HSE06 with spin–orbit coupling predicts that Sr2SnSbP (P2_1/m) has an intrinsic carrier density at 600 K of 1.7e+16 cm⁻³ and an intrinsic carrier density at 900 K of 4.6e+17 cm⁻³.

HSE06 with spin–orbit coupling predicts that SnTa3S6 (P63/mcm) has an intrinsic carrier density at 300 K of 2.9e+21 cm⁻³, an intrinsic carrier density at 600 K of 2.9e+21 cm⁻³ and an intrinsic carrier density at 900 K of 2.9e+21 cm⁻³.

HSE06 with spin–orbit coupling gives Mg3Ta6O11 (P-3m1) an intrinsic carrier density at 600 K of 3.2e+15 cm⁻³ and an intrinsic carrier density at 900 K of 2.8e+17 cm⁻³.

r²SCAN with spin–orbit coupling predicts that CdP4 (P21/c) (remark: The undoped crystal's own electrons and holes change the coefficient by 10 μV/K or more up to 10¹⁹ per cm³ at 900 K, and the second set's often at heavier doping and lower temperature too. Those values hang on the gap, and on giving electrons and holes the same relaxation time. r2SCAN usually makes a gap too narrow. HSE06 gives these bands a gap of 1.03 eV) has an intrinsic carrier density at 300 K of 6.4e+13 cm⁻³, an intrinsic carrier density at 600 K of 9e+16 cm⁻³ and an intrinsic carrier density at 900 K of 1.6e+18 cm⁻³.

r²SCAN with spin–orbit coupling predicts that HfGeTe (P4/nmm) (remark: The undoped crystal's own electrons and holes change the coefficient by 10 μV/K or more up to 10²¹ per cm³ at 300 K, up to 10²¹ at 600 K and up to 10²¹ at 900 K, and the second set's often at heavier doping and lower temperature too. Those values, of which some even have their sign reversed, hang on the overlap, and on giving electrons and holes the same relaxation time. r2SCAN can close a real gap. HSE06 gives these bands no gap) has an intrinsic carrier density at 300 K of 7e+20 cm⁻³, an intrinsic carrier density at 600 K of 7.4e+20 cm⁻³ and an intrinsic carrier density at 900 K of 8e+20 cm⁻³.

r²SCAN with spin–orbit coupling gives InSbTe2 (R3m) (remark: The undoped crystal's own electrons and holes change the coefficient by 10 μV/K or more up to 10²⁰ per cm³ at 300 K, up to 10²⁰ at 600 K and up to 10²⁰ at 900 K, and the second set's often at heavier doping and lower temperature too. Those values hang on the overlap, and on giving electrons and holes the same relaxation time. r2SCAN can close a real gap. HSE06 gives these bands no gap) an intrinsic carrier density at 300 K of 4.8e+19 cm⁻³, an intrinsic carrier density at 600 K of 7.3e+19 cm⁻³ and an intrinsic carrier density at 900 K of 1.2e+20 cm⁻³.

r²SCAN with spin–orbit coupling predicts that BaLaCuS3 (barium lanthanum copper sulfide) (Pnma) (remark: The undoped crystal's own electrons and holes change the coefficient by 10 μV/K or more up to 10¹⁸ per cm³ at 900 K, and the second set's often at heavier doping and lower temperature too. Those values hang on the gap, and on giving electrons and holes the same relaxation time. r2SCAN usually makes a gap too narrow. HSE06 gives these bands a gap of 1.92 eV) has an intrinsic carrier density at 900 K of 8.9e+16 cm⁻³.

r²SCAN with spin–orbit coupling predicts that NbO2 (P2/c) (remark: The undoped crystal's own electrons and holes change the coefficient by 10 μV/K or more up to 10²¹ per cm³ at 300 K, up to 10²¹ at 600 K and up to 10²¹ at 900 K, and the second set's often at heavier doping and lower temperature too. Those values, of which some even have their sign reversed, hang on the overlap, and on giving electrons and holes the same relaxation time. r2SCAN can close a real gap) has an intrinsic carrier density at 300 K of 8.9e+20 cm⁻³, an intrinsic carrier density at 600 K of 1.1e+21 cm⁻³ and an intrinsic carrier density at 900 K of 1.4e+21 cm⁻³.